bare tetragonal W2N(001), of the β-Mo2N type, reaction aniline → NHPh* + H* (by N-H scission, on the surface's metal atoms), 1.46 nm² cell
functional: r2SCAN+rVV10
remark: this method missed its lab check on barriers; the slab has a lower form
barrier height measured from the adsorbed state: 0.88 eV
ETS − E(separated reactants): -2.65 eV

m-HfO₂(1̄11) surface with mixed hydroxylation, 2.3 bridging and 2.3 terminal OH per nm², reaction (O)2HfCl2* + H2O → (O)2HfCl(OH)* + HCl (co-reactant's ligand exchange; following O-H* + HfCl4 → O-HfCl3* + HCl and then O-H* + O-HfCl3* → (O)2HfCl2* + HCl; the grafted Hf is bonded to two O of the surface), 1.31 nm² supercell
functional: HSE06-D3(BJ)//r2SCAN+rVV10
remark: r2SCAN+rVV10 missed its lab check on barriers; a higher saddle may lie on the way; the products lie above the transition state; the reference surface relaxed to a lower form; the saddle covers only part of the step
ΔE‡ (from the adsorbed state): 1.43 eV
saddle-point energy relative to the separated reactants: -0.07 eV
max(Ej − Ei) over all states i and later states j of the reaction path, including the desorbed state: 2.02 eV

bare (100)-oriented Si surface reconstructed into a p(2×2) pattern of tilted dimers, reaction SiH3Cl → SiH3* + Cl*, surface cell area 1.18 nm²
functional: rev-vdW-DF2//r2SCAN+rVV10
remark: r2SCAN+rVV10 missed its lab check on barriers; a lower path may exist
barrier height measured from the adsorbed state: 0.21 eV
ETS − E(separated reactants): -0.27 eV

bare NiO(100), etch step CHF3(g) → CHF2 (near the surface, with no covalent bond to it) + F (on 1 Ni) (CHF3 breaking its C-F bond), 1.38 nm² cell
functional: HSE06-D3(BJ)//r2SCAN+rVV10
remark: not checked against measurements; its electronic state is in doubt; no Hubbard U
barrier height measured from the adsorbed state: 3.45 eV
transition-state energy vs. reactants at infinite separation: 3.17 eV
transition-state energy relative to the final state, ETS − EFS: 0.08 eV
overall barrier (largest rise from any state to a later one): 3.45 eV

amorphous SiO₂ with 4.1×10¹⁴ OH/cm², reaction O-H* + SiMe(NMe2)3 → O-SiMe(NMe2)2* + HNMe2 (SiMe(NMe2)3 = tris(dimethylamino)(methyl)silane), surface cell area 1.45 nm²
functional: HSE06-D3(BJ)//r2SCAN+rVV10
remark: r2SCAN+rVV10 missed its lab check on barriers; one patch of a glass that a learned potential made; the slab has a lower form
barrier height measured from the adsorbed state: 0.81 eV
ETS − E(separated reactants): -0.46 eV
largest barrier from a minimum on the path itself: 1.01 eV

clean Mo(110), reaction C2H5S* → C2H4 + SH* at a full inhibitor layer of ethanethiol (bound by EtSH → C2H5S* + ½ H2; 5.9 per nm²), surface cell area 1.54 nm²
functional: optB88-vdW//r2SCAN+rVV10
remark: r2SCAN+rVV10 missed its lab check on layers' densities and losses
reaction barrier: 1.32 eV
reaction energy to the adsorbed products: 1.04 eV
reaction energy after desorption of the gaseous product: 1.38 eV
product desorption energy: 0.33 eV

otherwise H-covered Si(001)-2×1 with rebonded SB steps, reaction PH3(g) → PH2* + H* (dissociative adsorption) at two neighbouring rebonded atoms at a step's foot (bare Ge and bare Ge), 4.73 nm² cell
functional: RPBE//r2SCAN+rVV10
remark: r2SCAN+rVV10 missed its lab check on barriers
ΔE‡ (from the adsorbed state): 0.29 eV
saddle-point energy relative to the separated reactants: -0.29 eV
reverse barrier height Eb,rev: 1.19 eV

a-InGaZnO₄ surface, OH coverage 6.9 nm⁻², reaction O-H* + O-Zr(NEtMe)3* → (O)2Zr(NEtMe)2* + HNEtMe (later ligand exchange; following O-H* + Zr(NEtMe)4 → O-Zr(NEtMe)3* + HNEtMe; the grafted Zr is bonded to one O and one OH of the surface), 1.16 nm² supercell
functional: HSE06-D3(BJ)//r2SCAN+rVV10
remark: r2SCAN+rVV10 missed its lab check on barriers; a higher saddle may lie on the way; may be largely strain; one patch of a glass that a learned potential made; the saddle covers only a later part of the step; the saddle may be that of another motion
activation barrier relative to the start of the reaction pathway: 0.13 eV

β-Si3N4(0001) with 6.0 OH and 6.0 NH per nm², etch step (*N)2SiF2 + H2O(g) → (*N)SiF2(OH) + *NH (H2O breaking the Si-N back bond; once the site has reacted with 1 HF; the site also has a dative bond to *NH2), 1.50 nm² cell
functional: r2SCAN+rVV10
remark: this method missed its lab check on barriers; the surface is metastable, as it has a lower form
barrier height ΔE‡ above the adsorbed pre-reaction complex: 1.03 eV
relative TS energy (separated reactants = 0): 0.18 eV
back-reaction barrier from an intermediate: 0.36 eV

bare C54-TiSi₂(001) slab, reaction Hf(NEtMe)4 → C12H31HfN4* + H* (by C-H scission, with further changes of bonds; Hf(NEtMe)4 = tetrakis(ethylmethylamido)hafnium), surface cell area 1.57 nm²
functional: RPBE//r2SCAN+rVV10
remark: r2SCAN+rVV10 missed its lab check on barriers; includes a rearrangement of the surface; other bonds change too; the slab has a lower form
barrier height measured from the adsorbed state: 1.36 eV

bare TiN(100) slab, reaction Ru(EtCp)(dmpd) → Ru(EtCp)* + dmpd* (Ru(EtCp)(dmpd) = (2,4-dimethylpentadienyl)(ethylcyclopentadienyl)ruthenium) at a full inhibitor layer of pyridine (bound by pyridine → C5H4N* + ½ H2; 4.5 per nm²), less one molecule per cell,, surface cell area 1.78 nm²
functional: r2SCAN+rVV10
remark: not checked against measurements; a structure isn't fully relaxed; from a constrained structure, not a true saddle; its electronic state is in doubt
barrier height measured from the adsorbed state: 7.22 eV

clean Ru(0001), reaction SiMe3Cl → SiC2H6* + CH3* + Cl* (SiMe3Cl = chlorotrimethylsilane), surface cell area 1.01 nm²
functional: r2SCAN+rVV10
remark: this method missed its lab check on barriers
barrier height measured from the adsorbed state: 0.62 eV
ETS − E(separated reactants): -0.25 eV